Simulation summary

linear response in r2SCAN predicts that CaPdH [P4/mmm, No. 123] has an electron-phonon coupling constant λ (r2SCAN) of 0.38.
r2SCAN+rVV10 predicts that K$_3$Pd$_2$As$_4$ [Amm2, No. 38] has a largest intraband plasma frequency of 2.91 eV and a plasma frequency anisotropy ω$_p$,max/ω$_p$,mid of 2.6.
DFT (PBE) gives Y$_2$MoRuB$_4$ [Pmn2$_1$, No. 31] a transport spin polarisation P$_t$ (negative for minority spin) of 0.0 %.
r2SCAN meta-GGA predicts that CsNb$_9$Se$_{18}$ [P-3m1, No. 164] (remark: the magnetic order is undecided) has a largest site-resolved magnetic moment of 0.28 μB, a saturation magnetisation μ_0M_s of 0.03 T, a magnitude of the spin polarization at the Fermi level of 9 % and an energy advantage of parallel spin alignment over the best alternative arrangement of 0.0 meV per magnetic atom.